Calculated properties

antipolar orthorhombic (Pbca) Hf0.5Zr0.5O2 with Er on 18.8% of the cation sites and compensating vacancies on 4.69% of the O sites, stress-free, one quasi-random Hf13Zr13Er6O61 cell; r2SCAN (remark: not checked against measurements; the polar phase is strongly distorted; a more distorted form of the stress-free polar phase is lower; the antipolar phase is strongly distorted; a more distorted form of the stress-free antipolar phase is lower); energy relative to the polar o-phase (Pca2_1): -18.2 meV per formula unit
O-deficient, Sm-doped monoclinic Hf0.5Zr0.5O2 (P21/c), 6.25% of cation sites holding Sm and 1.56% of O sites empty for charge neutrality, 0 GPa, Hf15Zr15Sm2O63 quasirandom supercell, single configuration; HSE06 on r²SCAN+rVV10 geometries (remark: not checked against measurements); energy relative to the polar o-phase (Pca2_1): -53.4 meV per formula unit
tetragonal HfO2 (P42/nmc) whose cation sites are 6.25% La and 6.25% Y and whose O sites are 3.12% vacant for charge compensation, 0 GPa, Hf28La2Y2O62 quasirandom supercell, single configuration; PBEsol (remark: the same calculation in r2SCAN+rVV10 missed its lab check; the tetragonal cell is distorted, and is tetragonal only on average); energy relative to the polar o-phase (Pca2_1): -5.2 meV per formula unit
antipolar orthorhombic Hf0.5Zr0.5O2 (space group Pbca) in which lanthanum and silicon substitute for 6.25% and 3.12% of the cations, respectively, and 1.56% of the oxygen sites are left empty to compensate, 0 GPa, Zr15Hf14La2SiO63 quasirandom supercell, single configuration; PBEsol (remark: not checked against measurements); energy relative to the polar o-phase (Pca2_1): -0.2 meV per formula unit
ZrO2 in the tetragonal P42/nmc structure with Ba replacing 9.38% of the cations, charge-balanced by vacancies on 4.69% of the O sites, 0 GPa, Zr29Ba3O61 quasirandom supercell, single configuration; HSE06 on r²SCAN+rVV10 geometries (remark: the same calculation in r2SCAN+rVV10 missed its lab check; the polar phase is strongly distorted; the tetragonal cell is distorted, and is tetragonal only on average); energy relative to the polar o-phase (Pca2_1): -48.6 meV per formula unit
Si-doped monoclinic Hf0.5Zr0.5O2 (P21/c) with 9.38% of cation sites substituted, 0 GPa, Zr15Hf14Si3O64 quasirandom supercell, single configuration; LDA (remark: not checked against measurements; the monoclinic phase is strongly distorted); energy relative to the polar o-phase (Pca2_1): -37.4 meV per formula unit
O-deficient antipolar orthorhombic (Pbca) ZrO2 with 6.25% of the O sites vacant, uncompensated, Zr32O60 supercell, zero stress; PBEsol (remark: not checked against measurements); energy relative to the polar o-phase (Pca2_1): -16.9 meV per formula unit
non-polar orthorhombic HfO2 (space group Pbcn) doped with 18.8 cat.% Sn, 0 GPa, Hf26Sn6O64 quasirandom supercell, single configuration; HSE06 on r²SCAN+rVV10 geometries (remark: not checked against measurements); energy relative to the polar o-phase (Pca2_1): -73.8 meV per formula unit
tetragonal (P42/nmc) Hf0.5Zr0.5O2 with Co on 3.12% of the cation sites and compensating vacancies on 1.56% of the O sites, stress-free, one quasi-random Zr16Hf15CoO63 cell; LDA (remark: the same calculation in r2SCAN+rVV10 missed its lab check); energy relative to the polar o-phase (Pca2_1): 23.3 meV per formula unit
non-polar orthorhombic (Pbcn) Hf0.5Zr0.5O2, stress-free, one quasi-random Hf16Zr16O64 cell; PBEsol (remark: not checked against measurements); energy relative to the polar o-phase (Pca2_1): 85.5 meV per formula unit
tetragonal HfO2 (P42/nmc) whose cation sites are 6.25% Y and 3.12% Si and whose O sites are 1.56% vacant for charge compensation, 0 GPa, Hf29Y2SiO63 quasirandom supercell, single configuration; r²SCAN+rVV10 (remark: this method missed its lab check); energy relative to the polar o-phase (Pca2_1): 2.7 meV per formula unit
gadolinium and tantalum co-doped tetragonal-phase Hf0.5Zr0.5O2 (P42/nmc), at 12.5% and 12.5% of cation sites, respectively, 0 GPa, Hf12Zr12Gd4Ta4O64 quasirandom supercell, single configuration; r²SCAN+rVV10 (remark: this method missed its lab check); energy relative to the polar o-phase (Pca2_1): -5.9 meV per formula unit
nonpolar o-HfO2 (Pbcn) with a cation-site Si fraction of 3.12% and uncompensated vacancies on 3.12% of the O sites, 0 GPa, Hf31SiO62 quasirandom supercell, single configuration; r2SCAN (remark: not checked against measurements); energy relative to the polar o-phase (Pca2_1): 31.0 meV per formula unit
antipolar orthorhombic (Pbca) Hf0.5Zr0.5O2 with La on 6.25% of the cation sites and compensating vacancies on 1.56% of the O sites, stress-free, one quasi-random Hf15Zr15La2O63 cell; r²SCAN+rVV10 (remark: not checked against measurements); energy relative to the polar o-phase (Pca2_1): -9.6 meV per formula unit
O-deficient, Bi-doped monoclinic HfO2 (P21/c), 6.25% of cation sites holding Bi and 1.56% of O sites empty for charge neutrality, 0 GPa, Hf30Bi2O63 quasirandom supercell, single configuration; PBEsol (remark: not checked against measurements); energy relative to the polar o-phase (Pca2_1): -40.3 meV per formula unit
orthorhombic antipolar ZrO2 (space group No. 61, Pbca) containing aluminum on 12.5% and niobium on 12.5% of its cation sites, 0 GPa, Zr24Al4Nb4O64 quasirandom supercell, single configuration; r²SCAN+rVV10 (remark: not checked against measurements); energy relative to the polar o-phase (Pca2_1): 28.5 meV per formula unit
orthorhombic antipolar ZrO2 (space group No. 61, Pbca) containing indium on 3.12% and niobium on 3.12% of its cation sites, 0 GPa, Zr30InNbO64 quasirandom supercell, single configuration; HSE06 on r²SCAN+rVV10 geometries (remark: not checked against measurements); energy relative to the polar o-phase (Pca2_1): -6.9 meV per formula unit
gadolinium and silicon co-doped monoclinic ZrO2 (P21/c) on 6.25% and 3.12% of cation sites respectively, with 1.56% of O sites vacant for charge compensation, 0 GPa, Zr29Gd2SiO63 quasirandom supercell, single configuration; LDA (remark: not checked against measurements); energy relative to the polar o-phase (Pca2_1): -21.2 meV per formula unit
Ca-doped antipolar orthorhombic Pbca ZrO2 with 9.38% Ca on the cation sites and 4.69% charge-compensating O vacancies on the O sites, 0 GPa, Zr29Ca3O61 quasirandom supercell, single configuration; PBEsol (remark: not checked against measurements; the polar phase is strongly distorted); energy relative to the polar o-phase (Pca2_1): -22.1 meV per formula unit
Ti-doped antipolar orthorhombic Pbca ZrO2 with 12.5% of the cation sites occupied by Ti, 0 GPa, Zr28Ti4O64 quasirandom supercell, single configuration; r2SCAN (remark: not checked against measurements); energy relative to the polar o-phase (Pca2_1): 0.4 meV per formula unit
O-deficient Si-doped monoclinic ZrO2 (P21/c), 6.25% of cations replaced by Si and 1.56% of O sites vacant without charge compensation, 0 GPa, Zr30Si2O63 quasirandom supercell, single configuration; PBEsol (remark: not checked against measurements); energy relative to the polar o-phase (Pca2_1): -42.4 meV per formula unit
HfO2 in the tetragonal P42/nmc structure with Er replacing 6.25% of the cations, charge-balanced by vacancies on 1.56% of the O sites, 0 GPa, Hf30Er2O63 quasirandom supercell, single configuration; PBEsol (remark: the same calculation in r2SCAN+rVV10 missed its lab check); energy relative to the polar o-phase (Pca2_1): 38.4 meV per formula unit
tetragonal ZrO2 (P42/nmc) whose cation sites are 3.12% Gd and 3.12% Ga and whose O sites are 1.56% vacant for charge compensation, 0 GPa, Zr30GdGaO63 quasirandom supercell, single configuration; PBEsol (remark: the same calculation in r2SCAN+rVV10 missed its lab check); energy relative to the polar o-phase (Pca2_1): -7.0 meV per formula unit
tetragonal (P42/nmc) ZrO2 with Y on 6.25% of the cation sites and compensating vacancies on 1.56% of the O sites, stress-free, one quasi-random Zr30Y2O63 cell; LDA (remark: the same calculation in r2SCAN+rVV10 missed its lab check); energy relative to the polar o-phase (Pca2_1): -22.9 meV per formula unit